Computed values

[r2SCAN+rVV10] SrZnSb2 (I4/mmm): imaginary part of the dielectric constant due to interband transitions at 0.5 eV = 17, imaginary part of the dielectric constant due to interband transitions at 0.75 eV = 11, imaginary part of the dielectric constant due to interband transitions at 1 eV = 9.9, imaginary part of the dielectric constant due to interband transitions at 1.25 eV = 4.2, imaginary part of the dielectric constant due to interband transitions at 1.5 eV = 3.1, imaginary part of the dielectric constant due to interband transitions at 2 eV = 4.0
[r2SCAN] LaCoNiSi₂ (I-4m2): La 5d partial density of states at the Fermi level per eV per La atom = 0.58, La 4f partial density of states at the Fermi level per eV per La atom = 0.070, Co 3d partial density of states at the Fermi level per eV per Co atom = 0.53, Ni 3d partial density of states at the Fermi level per eV per Ni atom = 0.34, Si 3p partial density of states at the Fermi level per eV per Si atom = 0.24
[r2SCAN+rVV10] Ba₂InSnS₅ (Cmc2₁): formation enthalpy = -1.4 eV per atom
[r2SCAN] TiPtAu (P4/nmm): reflectance at a wavelength of 450 nm = 52 %, reflectance at a wavelength of 550 nm = 53 %, reflectance at a wavelength of 633 nm = 51 %, reflectance at a wavelength of 650 nm = 51 %
[r2SCAN shifted to the HSE06 gap] Ba3Sc2PuO9 (P-3m1): refractive index extrapolated to infinite wavelength = 2.07, optical dielectric constant = 4.29, index of refraction n for 589 nm light = 2.13, birefringence in the long-wavelength limit = 0.029, birefringence at 589 nm = 0.042, photon energy at which the direct absorption coefficient reaches 1 μm⁻¹ = 2.78 eV
[r2SCAN+rVV10] Ba3Ir (P63/mcm): distance between the nearest barium and iridium atoms = 3.02 angstrom
[r2SCAN] Li₂NpMo₂O₁₀ (P-1): modulus of the Np atomic spin moment with SO coupling = 0.74 Bohr magnetons, total m_s (with SOC) = 0.93 μB per formula unit
[r2SCAN + spin-orbit coupling] C₁₂H₁₇N₃O₂ (P-1): VB spin splitting = 0.00 meV, spin-splitting parameter α of the valence band = 0.00 eV Å, conduction-electron spin splitting = 0.00 meV, conduction-band spin-splitting coefficient α = 0.00 eV Å
[r2SCAN+U] Ag₂CrH₂F₈ (C2/m): number of 2p electrons per fluorine atom in filled states = 5.6, fluorine 2p band centre (filled states only, Fermi level at zero) = -4.00 eV
[r2SCAN+rVV10] Cs₄Dy₃HoSe₈ (R-3m): V/N = 32 Å³ per atom
[r2SCAN+rVV10] CaIn₂Sb (P4/mmm): V/N = 26 Å³ per atom
[r2SCAN] ScMg2Au (P4mm): distance between the nearest scandium and gold atoms = 2.85 angstrom, distance between the nearest magnesium and gold atoms = 2.92 angstrom, nearest-neighbour Mg–Mg distance = 3.04 angstrom